DFT results

HfSi7C8 (space group Pm, No. 6) by DFT-PBEsol => bulk elastic modulus 206 GPa
lanthanum tantalate (space group P2/c, No. 13), +0.5% uniaxial strain along [001] by DFT (r2SCAN) => d_max from Ta to its first coordination shell 2.220 Å, avg. transverse strain εT -0.172 %
HfZrN2 (space group P-6m2, No. 187) by vdW-DF-C09 => volume per atom 12 Å³/atom
Ga4PAs3 (space group P3m1), at 4.5 GPa by PW91 => me* 0.10 mₑ; vs experimental value: GaP0.25As0.75 (alloy, F-43m): electron mass 0.15 m_e (5.7e+18 carriers per cm³, 300 K, n-type, reflectivity and Faraday rotation)
Ga4N3P (space group P-6m2, No. 187) by HSE06@PBE => computed smallest valence-to-conduction band gap at the same k-point 0.951 eV
gadolinium cuprate (space group I4/mmm, No. 139) by DFT (r2SCAN) => maximum spin magnetic moment on a single atom 6.747 Bohr magnetons
Cd7S4Se3 (space group R3m) by B3LYP => computed band gap 1.8 eV
NaSbSeTe (space group R3m, No. 160) by DFT-PBEsol (remark: doubtful) => reciprocal of the direction-averaged inverse hole effective mass 0.511 mₑ